First-principles data

GaSi3N5 (Cm) by r2SCAN meta-GGA -> net moment 0.00 μB/atom
AlGeSe (P-3m1) by r2SCAN+rVV10 -> net moment 0.00 μB/atom
LaCuSiTe4 (I222) by r2SCAN+rVV10 -> net moment 0.00 μB/atom
barium vanadium sulfide (Cmcm) by r2SCAN+U+rVV10 -> net moment 0.00 μB/atom